DFT results

the RPA on the bulk modulus (on r²SCAN's orbitals) predicts that Ni2HfSb (P63/mmc, #194) has a bulk modulus by the RPA of 150.7 GPa.
the RPA on the bulk modulus (on r²SCAN's orbitals) gives Sc5O7 (C2/m, #12) a bulk modulus by the RPA of 204 GPa.
the RPA on the bulk modulus (on r²SCAN's orbitals) gives ordered Mg0.25Hg0.25Cd0.5Se (I-42m, #121) a bulk modulus by the RPA of 53.4 GPa.
the RPA on the bulk modulus (on r²SCAN's orbitals) predicts that La2Ge2Si (Cmcm, #63) has a bulk modulus by the RPA of 81.5 GPa.
the RPA on the bulk modulus (on r²SCAN's orbitals) gives MoPd8 (I4/mmm, #139) a bulk modulus by the RPA of 206 GPa.
the RPA on the bulk modulus (on r²SCAN's orbitals) gives Cu3AlS4 (I-42m, #121) a bulk modulus by the RPA of 82.2 GPa.
the RPA on the bulk modulus (on r²SCAN's orbitals) predicts that CaF2-type NiSi2 has a bulk modulus by the RPA of 148 GPa.
the RPA on the bulk modulus (on r²SCAN's orbitals) gives ScCu2 (I4/mmm, #139) a bulk modulus by the RPA of 107.7 GPa.
the RPA on the bulk modulus (on r²SCAN's orbitals) gives Sr2GeSe4 (Ama2) a bulk modulus by the RPA of 33 GPa.
the RPA on the bulk modulus (on r²SCAN's orbitals) predicts that Ca2ScSbO6 (P21/c) has a bulk modulus by the RPA of 166 GPa.
In the lab, ZnAl2O4 (Fd-3m) shows a bulk modulus of 201.7 GPa (gahnite, powder, isothermal, third-order Birch-Murnaghan, unusually high K' = 7.62). the RPA on the bulk modulus (on r²SCAN's orbitals) predicts that ZnAl2O4 spinel (Fd-3m) has a bulk modulus by the RPA of 214 GPa.
the RPA on the bulk modulus (on r²SCAN's orbitals) predicts that ZrGe3 (Cmcm, #63) has a bulk modulus by the RPA of 113.9 GPa.